Calculations on Nb4MoCN4 (space group R3m) with PET-OMat-S (machine-learned potential) (remark: without LO-TO splitting) yield a highest optical phonon frequency at Γ of 656 1/cm.
With MACE-MPA-0 (machine-learned potential), we obtain for Hf5MoC4 (space group P-3m1) (remark: without LO-TO splitting) a highest optical phonon frequency at Γ of 600 1/cm.
Calculations on GeBiSb3S7 (space group P3m1) with rVV10 (remark: without LO-TO splitting) yield a highest optical phonon frequency at Γ of 266 1/cm.
With vdW-DF2, we obtain for a sheet of GaSe (+0.75% biaxial strain in its plane) (remark: without LO-TO splitting) a highest optical phonon frequency at Γ of 275 1/cm.
With MACE-MPA-0 (machine-learned potential), we obtain for ordered MgS0.25Se0.75 (space group R3m) (remark: without LO-TO splitting) a highest optical phonon frequency at Γ of 362 1/cm.
Calculations on NiCu2Al (space group F-43m) with GGA-PBE (remark: without LO-TO splitting) yield a highest optical phonon frequency at Γ of 297 1/cm.
With PET-OMAD-S (machine-learned potential), we obtain for ordered Ge0.1Si0.9 (space group I-4m2) (remark: without LO-TO splitting) a highest optical phonon frequency at Γ of 499 1/cm.
With r2SCAN+rVV10, we obtain for Ba2PbTiO6 (space group Fm-3m) (remark: without LO-TO splitting) a highest optical phonon frequency at Γ of 746 1/cm.